Computed values

Formula & Space group & System & Functional & Remark & Result & observed \\
\hline
SrHfO$_{3}$ & Cmcm & $\mathrm{Na_{Sr}}$ (8-fold site), 1 in 8 & DFT (r2SCAN) & - & a 8.129 Å; lattice constant b 8.218 Å; length of lattice vector c 8.188 Å; mean dopant–neighbour distance over the 8 closest atoms 2.813 Å; relative change in volume per atom -0.047 % & - \\
Hf$_{6}$ZrCN$_{6}$ & Cm & - & DFT (r2SCAN) & - & a 5.575 Å; lattice constant b 3.221 Å; length of lattice vector c 18.48 Å & - \\
Ca$_{4}$Mg$_{3}$ & R$\bar{3}$ & - & DFT (r2SCAN) & - & a 15.09 Å; length of lattice vector c 7.006 Å; theoretical density 1.682 g/cm3; average nearest-neighbor distance 3.438 Å; shortest interatomic distance 3.433 Å & - \\
AlNbCN & P3m1 & $\mathrm{B_{C}}$, 1 in 9 & DFT (r2SCAN) & - & a 3.258 Å; length of lattice vector c 5.483 Å; mean dopant–neighbour distance over the 4 closest atoms 2.118 Å; relative change in volume per atom 0.396 % & - \\
Ga3AlP4 & I212121 & Ge substituting for Al, 1 in 4 & DFT (r2SCAN) & - & a 5.486 Å; lattice constant b 5.491 Å; length of lattice vector c 21.64 Å; mean dopant–neighbour distance over the 4 closest atoms 2.392 Å; relative change in volume per atom 0.187 % & - \\
HfTaAu & P4/nmm & - & DFT (r2SCAN) & - & a 3.466 Å; length of lattice vector c 9.422 Å; theoretical density 16.33 g/cm3; average nearest-neighbor distance 2.838 Å; shortest interatomic distance 2.827 Å & - \\
Ca3Au8Si3 & P-1 & Ag substituting for Au (site 4 of 4), 1 in 16 & DFT-PBEsol & - & a 4.486 Å; lattice constant b 8.254 Å; length of lattice vector c 8.453 Å; mean dopant–neighbour distance over the 11 closest atoms 2.909 Å; relative change in volume per atom 0.083 % & - \\
InGeI$_{3}$ & Cmcm & - & hybrid DFT (HSE06) & - & a 4.391 Å; lattice constant b 14.86 Å; length of lattice vector c 11.40 Å; theoretical density 5.072 g/cm3; average nearest-neighbor distance 3.090 Å; shortest interatomic distance 3.005 Å & - \\
NaHf$_{2}$N$_{3}$ & P$\bar{3}$m1 & $\mathrm{O_{N}}$ (3-fold site), 16.7% O & DFT (r2SCAN) & - & a 3.222 Å; length of lattice vector c 8.275 Å; mean dopant–neighbour distance over the 3 closest atoms 2.214 Å; relative change in volume per atom -1.474 % & - \\
CsInBr$_{2}$ & C2/c & - & DFT-PBEsol & - & a 10.13 Å; lattice constant b 9.610 Å; length of lattice vector c 8.048 Å; theoretical density 4.165 g/cm3; average nearest-neighbor distance 3.104 Å; lattice angle β of the conventional cell 124.0 deg & - \\
Ba$_{3}$Ru$_{2}$ZnO$_{9}$ & P$\bar{3}$m1 & $\mathrm{Re_{Ru}}$, 1 in 4 & DFT (r2SCAN) & - & a 5.694 Å; length of lattice vector c 6.987 Å; relative change in volume per atom 0.930 % & - \\
chalcopyrite CdSnP2 & I-42d & - & DFT (r2SCAN) & - & a 5.933 Å; length of lattice vector c 11.60 Å & a = 5.902, c = 11.514 Å (chalcopyrite) \\
Ca$_{2}$IrNiO$_{6}$ & C2/m & - & DFT (r2SCAN) & - & a 9.359 Å; lattice constant b 5.415 Å; length of lattice vector c 5.473 Å & - \\
Sn$_{2}$OF$_{5}$ & C2/m & $\mathrm{S_{O}}$, 1 in 4 & DFT (r2SCAN) & - & a 9.306 Å; lattice constant b 6.907 Å; length of lattice vector c 8.418 Å; mean dopant–neighbour distance over the 3 closest atoms 2.420 Å; relative change in volume per atom 4.729 % & - \\
TaNb$_{2}$Ir & P4$_{2}$/mmc & - & DFT (r2SCAN) & - & a 5.130 Å; length of lattice vector c 5.180 Å & - \\
Hf$_{2}$PtS$_{3}$Se$_{3}$ & - & ultrathin sheet & DFT (r2SCAN) & - & a 3.679 Å; lattice constant b 18.52 Å; thickness between the outermost atoms 3.332 Å & - \\
alpha-AgGaO$_{2}$ & - & $\mathrm{Sb_{Ga}}$, 1 in 7 & DFT (r2SCAN) & - & a 3.008 Å; length of lattice vector c 19.37 Å; mean dopant–neighbour distance over the 6 closest atoms 2.020 Å; relative change in volume per atom 5.147 % & - \\
In$_{3}$S$_{4}$ & C2/m & - & rev-vdW-DF2 & - & a 6.709 Å; lattice constant b 3.861 Å; length of lattice vector c 12.38 Å; theoretical density 4.984 g/cm3; average nearest-neighbor distance 2.619 Å; average distance from In to its 3 nearest neighbors 2.602 Å & - \\
POF & P2$_{1}$ & - & HSE06+D3 & - & a 4.741 Å; lattice constant b 4.405 Å; length of lattice vector c 4.996 Å & - \\
Cs$_{2}$NiAs$_{2}$ & C2/c & $\mathrm{P_{As}}$, 1 in 12 & hybrid DFT (HSE06) & - & a 7.222 Å; lattice constant b 14.70 Å; length of lattice vector c 6.143 Å; mean dopant–neighbour distance over the 3 closest atoms 2.251 Å; relative change in volume per atom -0.511 % & - \\
SnSi$_{5}$ & Cmc2$_{1}$ & $\mathrm{In_{Si}}$ (site 2 of 5), 1 in 30 & DFT (r2SCAN) & - & a 3.927 Å; lattice constant b 11.22 Å; length of lattice vector c 13.11 Å; mean dopant–neighbour distance over the 4 closest atoms 2.572 Å; relative change in volume per atom 1.581 % & - \\
C14 YbOs$_{2}$ & - & $\mathrm{Ta_{Yb}}$, 1 in 12 & DFT (r2SCAN) & - & a 5.243 Å; mean dopant–neighbour distance over the 16 closest atoms 3.085 Å; relative change in volume per atom -0.748 % & - \\
ZrCoGe & P4/nmm & - & DFT-PBEsol & - & a 3.789 Å; length of lattice vector c 6.389 Å; theoretical density 8.065 g/cm3; average nearest-neighbor distance 2.513 Å; shortest interatomic distance 2.398 Å & - \\
Mn$_{15}$RuN$_{16}$ & Im$\bar{3}$m & - & DFT (r2SCAN) & not the ground state & a 8.427 Å & - \\
calcium titanate-type MgAl$_{2}$O$_{4}$ & - & $\mathrm{Pb_{Mg}}$, 1 in 6 & hybrid DFT (HSE06) & - & a 2.823 Å; lattice constant b 9.275 Å; length of lattice vector c 9.516 Å; mean dopant–neighbour distance over the 6 closest atoms 2.358 Å; relative change in volume per atom 4.855 % & - \\
TaCo$_{2}$ & Fd$\bar{3}$m & $\mathrm{In_{Co}}$, 1 in 16 & DFT-PBEsol & - & a 6.717 Å; mean dopant–neighbour distance over the 6 closest atoms 2.469 Å; relative change in volume per atom 3.366 % & - \\
Fe$_{3}$Co$_{4}$ & R$\bar{3}$m & $\mathrm{Cu_{Co}}$ (site 2 of 2), 1 in 16 & DFT (r2SCAN) & - & a 4.006 Å; length of lattice vector c 17.17 Å; mean dopant–neighbour distance over the 14 closest atoms 2.620 Å; relative change in volume per atom 0.307 % & - \\
AgAuTe & C2/m & - & DFT-PBEsol & - & a 7.521 Å; lattice constant b 6.658 Å; length of lattice vector c 5.638 Å; theoretical density 10.36 g/cm3; average nearest-neighbor distance 2.683 Å; lattice angle β of the conventional cell 101.0 deg & - \\
PtCuZn$_{3}$Sn$_{2}$ & P6$_{3}$/mmc & $\mathrm{Mg_{Sn}}$, 1 in 12 & DFT (r2SCAN) & - & a 4.281 Å; length of lattice vector c 15.40 Å; mean dopant–neighbour distance over the 7 closest atoms 2.783 Å; relative change in volume per atom -0.725 % & - \\
TaW3Se6Te2 & P-6m2 & Fe substituting for W (next to 3 Se and 3 Te), 1 in 9 & r2SCAN+rVV10 & - & a 3.399 Å; length of lattice vector c 26.67 Å; mean dopant–neighbour distance over the 6 closest atoms 2.598 Å; relative change in volume per atom -0.007 % & - \\
MnFe$_{4}$ & R$\bar{3}$m & $\mathrm{Cu_{Mn}}$, 1 in 7 & DFT-PBEsol & - & a 3.934 Å; length of lattice vector c 12.06 Å; mean dopant–neighbour distance over the 8 closest atoms 2.448 Å; relative change in volume per atom 0.177 % & - \\
La$_{5}$InAl$_{4}$ & P4/mmm & - & DFT (r2SCAN) & - & a 3.830 Å; length of lattice vector c 19.32 Å & - \\